Zn<sub>0.25</sub>Cd<sub>0.75</sub>Se–Cd<sub>0.625</sub>Mg<sub>0.375</sub>S<sub>0.5625</sub>Se<sub>0.4375</sub> heterointerface on Zn<sub>0.25</sub>Cd<sub>0.75</sub>Se(001)
functional: HSE06 + SOC
electron barrier from the first layer into the second: 0.351 eV
hole barrier from the first layer into the second: 0.484 eV
theoretical first layer's gap: 1.54 eV
theoretical second layer's gap: 2.37 eV

GaAs(110) deposited on ZnGeAs<sub>2</sub>(110)
functional: r2SCAN+rVV10 with HSE06 band edges
valence offset (film less substrate): -0.0872 eV
conduction offset (film less substrate): 0.197 eV

Pnma CaTiO3(010) on Cmcm Gd3NbO7(010)
functional: r2SCAN+rVV10 with HSE06 band edges
remark: 4f levels left out
valence offset (film less substrate): -0.510 eV
conduction offset (film less substrate): -0.843 eV

P63mc CdS(0001)A on P-3m1 Ge2Sb2Te5(0001)
functional: r2SCAN+rVV10 with HSE06 band edges
valence offset (film less substrate): -0.914 eV
conduction offset (film less substrate): 0.945 eV

KI(100) deposited on Ga<sub>7</sub>Te<sub>10</sub>(01-12)
functional: r2SCAN+rVV10 with HSE06 band edges
valence offset (film less substrate): -1.20 eV
conduction offset (film less substrate): 2.02 eV

cubic CdSe(110)/MnO<sub>2</sub>(110)
functional: r2SCAN+rVV10
work of separation: 1.15 J/m²
shortest distance across: 2.20 Å
interface dipole: -1.31 eV

I41/amd YSi2(001) on Fm-3m MgO(100)
functional: r2SCAN+rVV10 with HSE06 band edges
remark: this method failed a lab check: a barrier's change between two metals on one substrate
electron barrier: 3.54 eV
hole barrier: 3.16 eV

Ir(111)/Ti<sub>2</sub>AlC(0001)
functional: r2SCAN+rVV10
work of separation: 6.31 J/m²
shortest distance across: 2.48 Å
contact potential: 0.826 eV

Fm-3m SrF2(111) on P-3m1 SrMg2Sb2(0001)
functional: r2SCAN+rVV10
work of separation: 0.624 J/m²
shortest distance across: 1.98 Å
interface dipole: -0.580 eV

amorphous LaO<sub>0.91</sub>N<sub>0.39</sub>/4H-SiC interface
functional: r2SCAN
remark: a learned potential made the glass
insulator density: 5.76 g/cm³
insulator's optical permittivity: 5.00

Im-3m Mo(110) on Fd-3m ZnAl2O4(110)
functional: r2SCAN+rVV10
shortest distance across: 2.15 Å
interface dipole: -0.350 eV

Fm-3m KCl(110) on R-3m SrCN2(01-12)
functional: r2SCAN+rVV10
work of separation: 0.451 J/m²
shortest distance across: 2.75 Å
interface dipole: -0.344 eV

BaCO<sub>3</sub>(001)/SbI<sub>3</sub>(0001)
functional: r2SCAN+rVV10
work of separation: 0.211 J/m²
shortest distance across: 3.11 Å
interface dipole: -0.230 eV

SnO<sub>2</sub>(110) deposited on 4H SiC(10-10)
functional: r2SCAN+rVV10 with HSE06 band edges
valence offset (film less substrate): -2.14 eV
conduction offset (film less substrate): -2.42 eV

In<sub>0.5625</sub>Ga<sub>0.4375</sub>As–Al<sub>0.625</sub>Ga<sub>0.375</sub>As<sub>0.125</sub>Sb<sub>0.875</sub> heterointerface on InP(110)
functional: HSE06 + SOC
electron barrier from the first layer into the second: 0.734 eV
hole barrier from the first layer into the second: -0.519 eV
theoretical first layer's gap: 0.608 eV
theoretical second layer's gap: 0.823 eV

Pd<sub>3</sub>B(001)/CaS(100)
functional: r2SCAN+rVV10
remark: this method failed a lab check: work of separation
work of separation: 1.17 J/m²